Simulation summary

Within DFT-PBEsol, the (110) surface of V2In (I4/mmm) (4.5 Å film) is found to have a surface energy of 1.8 J/m².